First-principles data

Compound  Case  Method  Remark  ¹⁷O quadrupolar coupling constant C_Q [MHz]  Quadrupolar asymmetry parameter ηQ
a-InGaZnO4 (cooling rate 3 K/ps)  O atom (bonded to 4 In; 3.80 Å from the defect) at an O vacancy holding one H (charge +1; as H on metal; the missing O was bonded to 1 In, 1 Ga and 2 Zn; nearest metals Ga at 1.9 Å, Zn at 2.1 Å, Zn at 2.5 Å, In at 2.6 Å and Ga at 3.5 Å)  r²SCAN  such values missed their lab check; a learned potential made the glass  1.65  0.25